DFT results

Task: estimate the TM result for monoclinic Co2Fe5 (C2/m, #12) (remark: doubtful: it includes the strain energy of another functional's geometry).
Answer: ΔE_f -0.05 eV atom⁻¹

Task: estimate the HSE result for AlMo (C2/m).
Answer: ΔE_f -0.16 eV atom⁻¹

Task: estimate the GGA-PBEsol result for monoclinic Ge2PbSeTe2 (Cm, #8).
Answer: ΔE_f -0.22 eV atom⁻¹

Task: estimate the MACE-MPA-0 (machine-learned potential) result for cubic CrCu7 (Fm-3m, #225).
Answer: ΔE_f 0.13 eV atom⁻¹

Task: estimate the r²SCAN result for trigonal Ge5SiSn6 (P3m1, #156).
Answer: ΔE_f 0.13 eV atom⁻¹

Task: estimate the HSE result for monoclinic Pt3SSe3Te2 (Cm, #8) (remark: doubtful: it includes the strain energy of another functional's geometry).
Answer: ΔE_f -0.44 eV atom⁻¹

Q: What does PET-OMAD-S+D3(BJ) (machine-learned potential) give for SrAg2SnS4 (I222)?
A: The ΔE_f is -0.83 eV atom⁻¹.

Task: estimate the PET-OMat-S (machine-learned potential) result for Mn3STe2 (Imm2) (remark: not the ground state).
Answer: ΔE_f -0.20 eV atom⁻¹